Calculated properties

At the r2SCAN+rVV10 level, a free-standing Hf0.5Zr0.5O2 slab (parent phase: monoclinic P21/c, orientation: (-111), cation layers: 5) (cations ordered in alternating Hf and Zr planes, 1 HCl per surface, in-plane cell area 44 Å²) (remark: not checked against measurements; sensitive to the arrangement of H; the k-mesh can miss a band edge) shows an electron affinity from the bulk CBM, averaged over both surfaces of 3.10 eV.

At the one-shot HSE06 on r2SCAN+rVV10 orbitals and geometries level, a free-standing ZrO2 slab (parent phase: monoclinic P21/c, orientation: (110), cation layers: 8) (39 Å² surface cell, 5 H2O added to each of the top and bottom faces) (remark: not checked against measurements; some molecules are loosely bound and turn easily; sensitive to the arrangement of H; the k-mesh can miss a band edge) shows an electron affinity from the bulk CBM, averaged over both surfaces of 2.18 eV.

At the r2SCAN+rVV10 level, a free-standing HfO2 slab (parent phase: monoclinic P21/c, orientation: (-101), cation layers: 7) (uncovered surfaces) (remark: not checked against measurements; the k-mesh can miss a band edge) shows an electron affinity from the bulk CBM, averaged over both surfaces of 2.51 eV.